We ran r²SCAN+rVV10 on polar Pca2₁ ZrO2 containing Eu on 12.5% of cation sites together with compensating O-site vacancies on 3.12% of O sites (0 GPa, one Zr28Eu4O62 quasirandom supercell, spatially uniform +P to −P switching, tetragonal pathway) (remark: not checked against measurements; a more distorted form of the stress-free polar phase is lower; the tetragonal structure is distorted; the reversed state isn't stable) and found that its barrier to the t-phase is 5.7 meV per formula unit.
We ran r²SCAN+rVV10 on polar orthorhombic (Pca21) ZrO2 with Al on 6.25% of the cation sites and compensating vacancies on 1.56% of the O sites, with the dopants filling adjacent cation planes in turn, normal to the polar phase's c axis (stress-free, Zr30Al2O63 cell, uniform polarization reversal through the tetragonal structure) (remark: not checked against measurements; the reversed state isn't stable) and found that its barrier to the t-phase is 25.8 meV per formula unit.